DFT results

monolayer MoS2, with one top S in 16 missing, reaction AlMe3 → AlMe2* + Me* (dissociative adsorption), cell cross-section 1.40 nm² parallel to the surface; r2SCAN+rVV10 (remark: the path was followed in a higher electronic state); length of the newly formed Al-S bond in the product 2.50 Å; length of the newly formed C-Mo bond in the product 2.30 Å